First-principles data

DFT-PBEsol predicts that a (10-10)-oriented slab of Sc3RhCu2 (parent-cubic {211} orientation, thickness of about 8 Å, with replacement of the outermost copper by silver) has a work function of 3.5 eV.
DFT (r2SCAN) predicts that the (0 1 0) surface of CaAuZn2 (space group Cmcm) (film 9.9 angstroms in thickness) has a work function of 2.8 eV.
hybrid DFT (HSE06) gives the (0 0 1) surface of TiNi2Cu (space group Pmmn) (film 13.1 angstroms in thickness) a work function of 4.2 eV.
hybrid DFT (HSE06) gives a (001)-oriented slab of Ca3InGa (~8 Å thick ({110} of the parent tetragonal lattice)) a work function of 3.2 eV.